Computed values

Al5 As1 P4 [I-4] was studied in GGA-PBE, where its theoretical band gap equals 1.5 eV.
Within r2SCAN0, As1 In2 P1 [Pm] is found to have a theoretical direct band gap of 1.762 eV.
Cd2 Mg2 Ni1 Zn1 [F222] was studied in SCAN, where its electronic DOS in a window of about ±0.4 eV centered on the Fermi energy equals 0.295 states/eV per atom.
Ti1 Zn2 [Fd-3m] (started as R32) was studied in GGA-PBEsol, where its theoretical band gap equals 0.0 eV.
As1 Ga1 In1 Sb1 [Pmm2] (-1.5% biaxial strain in the (010) plane) was studied in PBEsol+D3(BJ), where its E_strain equals 4.746 meV/atom and its mean biaxial stress (tension positive) equals -1.710 GPa.
Na2BaNBr [P4/mmm] (+3% biaxial strain in the (110) plane, other dimensions held) was studied in MACE-MPA-0 (machine-learned potential), where its E_strain equals 11.45 meV/atom and its mean biaxial stress (tension positive) equals 2.180 GPa.
Within RPBE, Pb2 S1 Te2 Zn1 [P3m1] is found to have an effective mass of electrons of 0.26 m_e.
Within GGA-PBE, a two-dimensional structure of Al1 Ga1 In2 Se2 Te2 is found to have a harmonic mean of the directional hole effective masses of 0.233 m_e.
Bi2 Fe1 O6 Ru1 [R3] was studied in GGA-PBE, where its net spin moment equals 0.4 Bohr magnetons per atom.
Ba2LaSbO6 [R-3] (-2% biaxial strain in the (0001) plane) was studied in GGA-PBE, where its volume per atom equals 16 Å3/atom.
Within GGA-PBEsol, zinc tin nitride [P-6m2] (-1% uniaxial strain along [1-100]) (remark: doubtful) is found to have an electronic DOS in a window of about ±0.2 eV centered on the Fermi energy of 0.107 states/eV per atom.
MgReSbBi [I4/mmm] (on the lattice of LiReSbBi) was studied in PW91 (remark: doubtful), where its electronic DOS in a window of about ±0.2 eV centered on the Fermi energy equals 0.830 states/eV per atom.